When an As-on-Ga antisite paired with H at an interstitial site in cubic GaAs (lowest-energy configuration for each charge state) is calculated with DD-r2SCAN, the relaxation volume at charge -1, Fermi level at the top of the valence band is 14.4 Å³, the defect relaxation volume in charge state -1 at E_F = E_CBM is -3.8 Å³, the change in formation energy per unit tensile biaxial strain in the (001) plane for charge state -1 with the Fermi level at the valence band maximum is -77 meV/%, the minimum ∂E_form/∂ε over orientations, uniaxial tension along [110] with lateral relaxation, charge state -1, Fermi level at E_v is -42 meV/% and the formation energy change per unit tensile strain under [110] uniaxial stress, highest value over orientations, q = -1, E_F at the valence band maximum is -34 meV/%.
When O-site N in tetragonal GeO2 (lowest-energy configuration for each charge state) is calculated with DD-r2SCAN (remark: not checked against measurements), the relaxation volume at charge -1, Fermi level at the top of the valence band is 2.9 Å³, the defect relaxation volume in charge state -1 at E_F = E_CBM is -5.5 Å³, the change in formation energy per unit tensile biaxial strain in the (001) plane for charge state -1 with the Fermi level at the valence band maximum is -64 meV/% and the slope of defect formation energy vs. tensile strain, uniaxial stress along [100], charge -1, Fermi level at the valence band edge is -17 meV/%.
We ran DD-r2SCAN on B-site Cu in c-BN (lowest-energy configuration for each charge state) (remark: not checked against measurements) and found that its relaxation volume at charge -1, Fermi level at the top of the valence band is 9.5 Å³, its defect relaxation volume in charge state -1 at E_F = E_CBM is 8.9 Å³, its biaxial strain coefficient of the defect formation energy ((001) plane, tensile positive), lowest value over all orientations, charge state -1, Fermi energy at the valence-band edge is -451 meV/%, its (dE_f/dε_∥)_max over orientations, (001) biaxial strain, tension positive, q = -1, E_F = E_VBM is -345 meV/%, its minimum ∂E_form/∂ε over orientations, uniaxial tension along [110] with lateral relaxation, charge state -1, Fermi level at E_v is -227 meV/% and its formation energy change per unit tensile strain under [110] uniaxial stress, highest value over orientations, q = -1, E_F at the valence band maximum is -174 meV/%.
We ran HSE06 on La-site Y in A-La2O3 (lowest-energy configuration for each charge state) (remark: not checked against measurements) and found that its relaxation volume at charge +1, Fermi level at the top of the valence band is -2.8 Å³ and its defect relaxation volume in charge state +1 at E_F = E_CBM is -1.9 Å³.
We ran HSE06 on Al-site Zr in alpha-Al2O3 (lowest-energy configuration for each charge state) (remark: not checked against measurements) and found that its Ω_rel at q = 0 is 12.0 Å³.
We ran r2SCAN on H migration by the interstitial mechanism in Cu (Fm-3m) (at the highest saddle for diffusion in three dimensions, H next to 3 Cu) (remark: rough, from a coarse k-mesh) and found that its V_rel is 4.2 Å³.
We ran r2SCAN on Mg-site Mn in MgO (Fm-3m) (lowest-energy configuration for each charge state) (remark: not checked against measurements) and found that its Ω_rel at q = 0 is 3.6 Å³.
We ran r2SCAN on Ag at an interstitial site in monoclinic HfO2 (lowest-energy configuration for each charge state) (remark: not checked against measurements) and found that its relaxation volume at charge +3, Fermi level at the top of the valence band is 12.2 Å³, its defect relaxation volume in charge state +3 at E_F = E_CBM is 14.8 Å³, its change in formation energy per unit tensile biaxial strain in the (001) plane for charge state +3 with the Fermi level at the valence band maximum is -211 meV/% and its slope of defect formation energy vs. tensile strain, uniaxial stress along [100], charge +3, Fermi level at the valence band edge is -43 meV/%.
When Si-site Pd in MoSi2 (I4/mmm) is calculated with r2SCAN, the defect relaxation volume (225-site supercell) is 5.9 Å³, the shortest defect–Si distance is 2.49 Å, the displacement of the Pd defect atom from its site center is 0.09 Å and the QTAIM charge of the Pd defect atom is -0.78 e.
We ran r2SCAN on a Cu vacancy in Cu3Al (Pmmn) (Cu(2b) site, setting with a < b) and found that its defect relaxation volume (192-site supercell) is -3.5 Å³ and its separation between the vacancy center and the closest aluminum atom is 2.49 Å.
When W on Hf's site next to interstitial O in HfZrO4 (Pc) (an ordered alloy, in its lowest form at each charge) is calculated with DD-r2SCAN (remark: not checked against measurements), the relaxation volume at charge -1, Fermi level at the top of the valence band is 4.8 Å³ and the defect relaxation volume in charge state -1 at E_F = E_CBM is 2.6 Å³.
When Ni-site Al paired with a Ni vacancy in orthorhombic NiSi (Pnma) (at the global minimum of its migration energy profile) is calculated with PBEsol (remark: a rival form or path lies close; not checked against measurements), the V_rel is 1.7 Å³.
When B at an interstitial site in CuAl2 (I4/mcm) is calculated with r2SCAN, the defect relaxation volume (192-site supercell) is 8.4 Å³ and the shortest defect–Al distance is 2.01 Å.
When a substitutional Sn dopant in fcc Au is calculated with RPBE (remark: the same calculation in PBEsol missed its lab check), the V_rel is 5.7 Å³, the strain derivative of the formation energy under tensile biaxial strain in the (111) plane is -25 meV/% and the slope of defect formation energy vs. axial tensile strain, uniaxial stress in the [100] direction is -3 meV/%.
We ran r2SCAN on C at an interstitial site in Ni2Si (Pnma) (energetically preferred site, C with 2 Si and 4 Ni neighbors) (remark: rough, from a coarse k-mesh) and found that its V_rel is 8.8 Å³.
When Mg on C's site in C (Fd-3m) (in its lowest form at each charge) is calculated with HSE06, the relaxation volume at charge -2, Fermi level at the top of the valence band is 11.2 Å³, the defect relaxation volume in charge state -2 at E_F = E_CBM is 9.4 Å³, the change in formation energy per unit tensile biaxial strain in the (001) plane for charge state -2 with the Fermi level at the valence band maximum is -576 meV/% and the slope of defect formation energy vs. tensile strain, uniaxial stress along [110], charge -2, Fermi level at the valence band edge is -285 meV/%.